DFT results

Formula, Space group, Theory, Remark, top zone-centre optical mode [cm^-1]
CaCo2Sn2, I4/mmm, HSE06, without LO-TO splitting, 268
Li3ErBi2, P-3m1, SevenNet-0 (machine-learned potential), without LO-TO splitting, 304
Nb2Mg, I4/mmm, HISS, without LO-TO splitting, 292
Ge6SSe2Te3, C2/m, PET-OMat-S (machine-learned potential), without LO-TO splitting, 180
MoCo2IrSi5, Cm, MACE-MPA-0 (machine-learned potential), without LO-TO splitting, 365
Sc4Sb2GeP, P-3m1, PBEsol, without LO-TO splitting, 314
BeCdGeO4, I-4, SevenNet-0+D3(BJ) (machine-learned potential), without LO-TO splitting, 776
TiNi6Si, P4/mmm, PBEsol, without LO-TO splitting, 321
Fe7Pd2, P-3m1, SevenNet-l3i5 (machine-learned potential), without LO-TO splitting, 221
PbFCl-type BaFBr, -, WC, without LO-TO splitting, 263
Rh7Zn, Fm-3m, HSE06, without LO-TO splitting, 258
Rh2Zn3Pt3, C222, PET-OMAD-S (machine-learned potential), without LO-TO splitting, 219
IrNi4Ag, P3m1, PBEsol, without LO-TO splitting, 290
SrRuO3, P63mc, PBEsol, without LO-TO splitting, 686
PuPt, Pm-3m, PBEsol, without LO-TO splitting, 88
SrPdZnAs2, I-4m2, PET-MAD-S 1.6 (machine-learned potential), without LO-TO splitting, 181